First-principles data

Crystal, System, Functional, Remark, Result
"OH adsorbed on fluorinated anatase TiO2(101), with 5.2 terminal F and 5.2 bridging F per nm²", "coverage 0.86 per nm², intact", RPBE-D3//r2SCAN+rVV10, not checked against measurements, Ead (negative values indicate attraction to the surface) -0.12 eV
amorphous InGaZnO4 quenched at 270 K/ps, "O atom (neighbours Ga at 1.84 Å (which has 4 O), Ga at 1.90 Å (5 O), In at 2.13 Å (4 O); 3.03 Å from the defect) at interstitial H (charge -1; as H on metal; nearest metals In at 1.7 Å, Zn at 3.0 Å, Ga at 3.2 Å, Zn at 3.4 Å and Zn at 3.5 Å)", r2SCAN ΔSCF, "not checked against measurements; a learned potential made the glass; usually not the lowest form at this charge; without the cell's charged background, about 0.2 eV higher per unit of positive charge", O 1s binding energy relative to the average for oxygen in the defect-free film -0.44 eV